Compound  Symmetry  System  Theory  Remark  Result
Pd5Se8  I-4m2  neutral Se interstitial, 26-atom cell, Pd-rich  r2SCAN+SOC  doubtful: it includes the strain energy of another functional's geometry  formation energy 1.12 eV
CaAg2GeS4  I222  (100) surface, 6.8 Å film  HSE06  -  surface energy 0.22 J/m2
TaWC  P-3m1  neutral C vacancy (next to 6 Ta), 48-atom cell, from the pure elements  r²SCAN  -  formation energy 3.36 eV
CoTi$_2$S$_4$  C2/m  (100)-oriented surface, 11.0 Å thick  GGA-PBEsol  -  density of states within about 0.2 eV of the Fermi level 0.799 states/eV per atom; spin polarisation near the Fermi level 26.03 %; largest spin moment on one atom 0.410 μB
NiAg2Al5  R3m  (11-20) surface, 4.3 Å film  GGA-PBEsol  doubtful: the cells may differ in a second way, such as a distortion that only some of them made, so their differences needn't come from the stated change  surface energy 1.20 J/m2
InGaTe$_3$  P2$_1$/c  (001)-oriented surface, 16.6 Å thick  GGA-PBEsol  -  ionization energy 5.00 eV
Y$_2$Ir$_4$NiGa$_3$  C222  -  r²SCAN  -  density of states within about 0.4 eV of the Fermi level 0.622 states/eV per atom
La$_2$Rh$_2$Au  P4/mbm  neutral native La interstitial (La$_{i}$), 30 atoms per supercell, pure elements as reference  GGA-PBEsol  -  formation energy 1.82 eV
V$_6$AlSn  Pm-3  Ge at the Al position (Ge$_{Al}$), substituted fraction x = 1/4  r²SCAN  -  lattice constant a 4.856 Å; mean distance from the doped site to its 12 nearest neighbours 2.663 Å; change in volume per atom -0.321 %
Ge$_4$SSe$_3$  Pm  neutral native Se interstitial (Se$_{i}$), 32 atoms per supercell, pure elements as reference  LDA  -  formation energy 1.74 eV
Pt$_3$CuAl$_6$  P3m1  neutral Cu antisite on the Al site (Cu$_{Al}$) (site 5 of 6), 40 atoms per supercell, pure elements as reference  HSE06  doubtful: it includes the strain energy of another functional's geometry  formation energy 1.29 eV
Ba$_2$OsInO$_6$  Fm-3m  neutral Ba antisite on the In site (Ba$_{In}$), 40 atoms per supercell, pure elements as reference  r²SCAN  not the ground state  formation energy 1.25 eV
ScAsTe  -  slab model of the (010) surface, roughly 8 angstroms thick, using the ordered phase's crystallographic axes, outermost arsenic atoms replaced by bismuth  GGA-PBEsol  -  mean distance to the nearest neighbour 2.785 Å; height between the outermost atoms 6.629 Å; distance from a replaced site to the nearest atom of the rest of the film 2.827 Å
Mg$_4$Au$_3$Bi  R-3m  neutral Au vacancy (V$_{Au}$) (7-fold site), supercell of 32 atoms  GGA-PBEsol  -  density of states within about 0.4 eV of the Fermi level 0.283 states/eV per atom
TaW$_4$Si$_{10}$  I4/mmm  Re at the W position (Re$_{W}$) (site 1 of 2), Re doping level: 12.5%  r2SCAN+SOC  -  density of states within about 0.4 eV of the Fermi level 0.151 states/eV per atom
HfVGa  P4/nmm  -  PET-MAD-S 1.6 (machine-learned potential)  -  elastic constant C44 77.14 GPa; Poisson's ratio (Hill average) 0.357
Rh$_4$NiZn  C2/m  (010)-oriented surface, 11.8 Å thick  LDA  doubtful: it includes the strain energy of another functional's geometry  surface energy 3.20 J/m2
Y3Zn2Al3  Cmcm  neutral Y interstitial, 48-atom cell  optB86b-vdW  -  density of states within about 0.4 eV of the Fermi level 0.664 states/eV per atom
Ba$_3$ScBi$_2$O$_9$  P-3m1  neutral Ba vacancy (V$_{Ba}$) (site 2 of 2), supercell of 30 atoms  r²SCAN  -  mean outward shift of the defect site's first shell of neighbours 0.087 Å; largest shift of a host atom 0.177 Å
Pu$_2$Ni$_2$Sn  P4/mbm  (100)-oriented surface, 7.0 Å thick  GGA-PBEsol  not the ground state  density of states within about 0.2 eV of the Fermi level 3.305 states/eV per atom; spin polarisation near the Fermi level 88.15 %; largest spin moment on one atom 4.965 μB
Sc$_8$AgGa$_2$  C2/m  neutral Sc vacancy (V$_{Sc}$) (13-fold site), supercell of 33 atoms  GGA-PBEsol  -  largest shift of a host atom 2.804 Å
Ti2As  P31m  neutral As vacancy (site 2 of 2), 54-atom cell  HSE06  -  density of states within about 0.4 eV of the Fermi level 0.543 states/eV per atom
Ti$_2$TaMoCo$_8$  Pmm2  -  r²SCAN  doubtful  lattice constant a 4.734 Å; lattice constant b 4.748 Å; lattice constant c 6.691 Å
MgRu2B2  P4/mbm  Co substituting for Ru, 1 in 12  r2SCAN+rVV10  -  density of states within about 0.4 eV of the Fermi level 0.347 states/eV per atom